Formula, System, Method, Remark, Result
amorphous InGaZnO4 (a-InGaZnO4), "O atom (bonded to 2 In and 2 Zn; 3.29 Å from the defect) at interstitial H (charge +1; as a hydroxyl; nearest metals Zn at 2.3 Å, Zn at 2.6 Å, Zn at 2.6 Å, Zn at 2.7 Å and Ga at 2.8 Å)", HSE06 on r2SCAN geometries, such values missed their lab check; a learned potential made the glass, ¹⁷O C_Q -3.12 MHz
"amorphous mixed oxide of indium, gallium and zinc in the atomic proportions 4:2:3", "O atom (bonded to 3 In and 1 Ga; 3.17 Å from the defect) at an O vacancy holding one H (charge -1; as H on metal; the missing O was bonded to 2 In and 1 Ga; nearest metals In at 1.9 Å, In at 2.1 Å, Ga at 2.9 Å, In at 3.1 Å and Ga at 3.2 Å)", r2SCAN, "such values missed their lab check; a learned potential made the glass; it may ionize in a larger cell; metals trap two of the electrons, and in HSE06 such forms are almost never as stable as charge +1; includes a lasting rearrangement of the glass; the sign means little, as η is near 1", ¹⁷O C_Q -4.04 MHz; EFG asymmetry parameter η 0.91
"amorphous mixed oxide of indium, gallium and zinc in the atomic proportions 3:1:2", "O atom (bonded to 3 In and 1 Zn; 3.17 Å from the defect) at an O vacancy (charge 0; the missing O was bonded to 3 In; nearest metals In at 1.8 Å, In at 1.8 Å, In at 2.1 Å, Ga at 3.6 Å and Zn at 3.7 Å)", HSE06 on r2SCAN geometries, such values missed their lab check; a learned potential made the glass, ¹⁷O C_Q 1.89 MHz
amorphous InGaO_x (In/Ga = 1/1), "O atom (bonded to 3 In and 1 Ga; 3.50 Å from the defect) at an O vacancy (charge 0; the missing O was bonded to 2 In and 1 Ga; nearest metals In at 1.6 Å, In at 1.8 Å, Ga at 2.2 Å, Ga at 3.6 Å and Ga at 3.7 Å)", LAK on r2SCAN geometries, such values missed their lab check; a learned potential made the glass, ¹⁷O C_Q -2.19 MHz